With a fit to the RPA's screening (on r2SCAN's bands), we obtain for Cd3SiO5 (space group P4/nmm) an inverse range of the screening of 1.41 Å⁻¹.

Calculations on AgMg2AlS4 (space group I-42m) with a fit to the RPA's screening (on r2SCAN's bands) yield an inverse range of the screening of 1.23 Å⁻¹.

With a fit to the RPA's screening (on r2SCAN's bands), we obtain for La3ScO6 (space group Ia-3) an inverse range of the screening of 1.35 Å⁻¹.

Calculations on Ga3Sb(NO2)4(NO3)16 (space group I-4) with a fit to the RPA's screening (on r2SCAN's bands) yield an inverse range of the screening of 1.34 Å⁻¹.